formula  symmetry  case  functional  remark  result
Zn4CdMgO6  #143  Al substituting for Zn (Al_{Zn}) (site 1 of 2), substituted fraction x = 1/12  r2SCAN meta-GGA  -  lattice constant a 5.706 Å; lattice constant c 5.289 Å; mean distance from the doped site to its 4 nearest neighbours 1.802 Å; change in volume per atom -0.142 %
SrZn2  P63/mmc  Cd substituting for Zn (6-fold site), 1 in 24  r2SCAN meta-GGA  -  lattice constant a 5.883 Å; lattice constant c 8.993 Å; mean distance from the doped site to its 6 nearest neighbours 2.808 Å; change in volume per atom 0.999 %
BaHOI  Pnma  -  r2SCAN meta-GGA  -  lattice constant a 8.048 Å; lattice constant b 4.510 Å; lattice constant c 11.22 Å
Au5La4Ca  #123  -  r2SCAN meta-GGA  -  lattice constant a 3.744 Å; lattice constant c 18.77 Å; density 9.977 g/cm³; mean distance to the nearest neighbour 3.234 Å; shortest distance between two atoms 3.213 Å
Hg6S5Te  #5  As substituting for S (As_{S}) (site 3 of 3), substituted fraction x = 1/15  r2SCAN+D3(BJ)  doubtful: two programs disagree under rev-vdW-DF2  lattice constant a 7.389 Å; lattice constant b 4.254 Å
SnZnSb2  #122  Pd substituting for Zn (Pd_{Zn}), substituted fraction x = 1/10  r2SCAN meta-GGA  -  lattice constant a 6.310 Å; lattice constant c 12.63 Å; mean distance from the doped site to its 4 nearest neighbours 2.576 Å; change in volume per atom -0.303 %
SnPd14Zr  #123  -  r2SCAN meta-GGA  -  lattice constant a 5.618 Å; lattice constant c 7.847 Å
Hg3SSe2  #9  -  r2SCAN meta-GGA  -  lattice constant a 7.464 Å; lattice constant b 12.94 Å; lattice constant c 7.462 Å; density 7.735 g/cm³; mean distance to the nearest neighbour 2.604 Å; β of the conventional cell 109.4 °
TaPd5Ag2  Fmmm  -  r2SCAN meta-GGA  -  lattice constant a 5.643 Å; lattice constant b 5.644 Å; lattice constant c 15.73 Å; density 12.31 g/cm³; mean distance to the nearest neighbour 2.752 Å; mean distance from Ta to its 12 nearest neighbours 2.759 Å
GaCoFeSi  #216  -  r2SCAN meta-GGA  -  lattice constant a 5.574 Å
Zn4CuCa2Si3  #21  Sb substituting for Si (Sb_{Si}) (4-fold site), substituted fraction x = 1/9  r2SCAN meta-GGA  -  lattice constant a 5.753 Å; lattice constant b 5.784 Å; lattice constant c 10.72 Å; mean distance from the doped site to its 4 nearest neighbours 2.655 Å; change in volume per atom 2.148 %
Pt4Ti4Ge3Si  #160  vanadium substituting for Ti (site 1 of 4), substituted fraction x = 1/12  r2SCAN meta-GGA  -  lattice constant a 4.186 Å; lattice constant c 41.07 Å; mean distance from the doped site to its 4 nearest neighbours 2.553 Å; change in volume per atom -0.167 %
Ni2PtCo3  #141  -  DFT (PBEsol)  -  lattice constant a 3.589 Å; lattice constant c 21.03 Å; density 12.00 g/cm³; mean distance to the nearest neighbour 2.470 Å; shortest distance between two atoms 2.435 Å
Sn2Zn2Cu4CSe7  #8  far configuration  r2SCAN meta-GGA  -  lattice constant a 23.91 Å; lattice constant b 7.742 Å; lattice constant c 7.868 Å; shortest distance between the two C atoms 6.831 Å
alpha-WP2  -  Rh substituting for W (Rh_{W}), substituted fraction x = 1/12  r2SCAN meta-GGA  -  lattice constant a 8.473 Å; lattice constant b 3.215 Å; lattice constant c 7.450 Å; mean distance from the doped site to its 11 nearest neighbours 2.749 Å; change in volume per atom 0.352 %
Sn2Hf3S2Se8  #164  Pb substituting for Sn (Pb_{Sn}), substituted fraction x = 1/6  r2SCAN+D3(BJ)  -  lattice constant a 3.757 Å; lattice constant c 30.76 Å; mean distance from the doped site to its 6 nearest neighbours 2.728 Å; change in volume per atom 0.429 %